DFT results

r²SCAN ΔSCF on r²SCAN+rVV10 geometries gives a surface Ti atom (bonded to 5 N, and to O of the adsorbate; 0.1 Å below the adsorbate-free surface's top heavy atom; one of 4 alike) beside the adsorbed product of the step W(CO)6 → W(CO)5* + CO* on clean TiN(100) slab (adsorption density 0.86 nm⁻²) (remark: its lab check passed, but had no case like this; the program warned about the relaxation's electronic state; the product may have lower forms) a core-level Ti 2p3/2 binding-energy shift (relative to the substrate's own line) of 0.24 eV, an initial-state part of the Ti 2p3/2 shift (relative to the substrate's own line) of 0.33 eV and a final-state (screening) part of the Ti 2p3/2 shift (relative to the substrate's own line) of -0.09 eV.